the study of a defect (r²SCAN, against HSE06's band edges, with one trapped carrier's self-interaction removed) gives Ca on Al's site in Al17O21N3 (P1) a formation energy of the defect with the Fermi level at mid-gap, under growth conditions that favour it of 2.18 eV. the study of a defect (r²SCAN, against HSE06's band edges, with one trapped carrier's self-interaction removed) predicts that Sc on Ir's site in Sc3IrO6 (R-3) has a formation energy of the defect with the Fermi level at mid-gap, under growth conditions that favour it of -0.79 eV and a defect formation energy E_f (most stable site, EF at mid-gap, growth conditions favoring the defect) of -0.79 eV. the study of a defect (r²SCAN+rVV10, against HSE06's band edges) predicts that an antimony atom occupying a sulfur lattice site (Sb_{S}) in AgGaTeS (Cc) has a formation energy of the defect with the Fermi level at mid-gap, under growth conditions that favour it of 1.01 eV. the study of a defect (r²SCAN, against HSE06's band edges, with one trapped carrier's self-interaction removed) gives a gallium atom occupying a zinc lattice site (Ga_{Zn}) in wurtzite-derived Zn2PN3 a formation energy of the defect with the Fermi level at mid-gap, under growth conditions that favour it of 0.80 eV. the study of a defect (r²SCAN, against HSE06's band edges) predicts that the fluorine interstitial (F_{i}) in Cu2In2SeS3 (C2) has a formation energy of the defect with the Fermi level at mid-gap, under growth conditions that favour it of 0.88 eV and an energy to form the interstitial from its elemental reservoir at a mid-gap Fermi level of -2.27 eV. the study of a defect (r²SCAN, against HSE06's band edges) gives interstitial Be in Zn2GaO2N (Cmc21) a formation energy of the defect with the Fermi level at mid-gap, under growth conditions that favour it of 1.58 eV and an energy to form the interstitial from its elemental reservoir at a mid-gap Fermi level of -1.10 eV. the study of a defect (r²SCAN, against HSE06's band edges) gives Sn on Ga's site in zinc-blende GaAs (F-43m) a formation energy of the defect with the Fermi level at mid-gap, under growth conditions that favour it of 0.29 eV. the study of a defect (r²SCAN+rVV10, against HSE06's band edges) gives a sulfur-on-germanium antisite (S_{Ge}) in Bi2Ge2S5 (P-3m1) a formation energy of the defect with the Fermi level at mid-gap, under growth conditions that favour it of 0.70 eV. the study of a defect (r²SCAN, against HSE06's band edges, with one trapped carrier's self-interaction removed) predicts that the silver interstitial (Ag_{i}) in calcium pyrotantalate (Ca2Ta2O7) (Fd-3m) has a formation energy of the defect with the Fermi level at mid-gap, under growth conditions that favour it of 3.36 eV and an energy to form the interstitial from its elemental reservoir at a mid-gap Fermi level of 3.36 eV. the study of a defect (r²SCAN, against HSE06's band edges, with one trapped carrier's self-interaction removed) gives the lithium interstitial (Li_{i}) in Bi3InO6 (R-3) a formation energy of the defect with the Fermi level at mid-gap, under growth conditions that favour it of 0.62 eV and an energy to form the interstitial from its elemental reservoir at a mid-gap Fermi level of -1.49 eV. the study of a defect (r²SCAN, against HSE06's band edges) gives interstitial Mg in rock-salt BaO (Fm-3m) a formation energy of the defect with the Fermi level at mid-gap, under growth conditions that favour it of -0.40 eV and an energy to form the interstitial from its elemental reservoir at a mid-gap Fermi level of -0.89 eV. the study of a defect (r²SCAN, against HSE06's band edges) gives interstitial I in LuBiO4 (P4/nbm) a formation energy of the defect with the Fermi level at mid-gap, under growth conditions that favour it of 2.06 eV and an energy to form the interstitial from its elemental reservoir at a mid-gap Fermi level of 0.68 eV.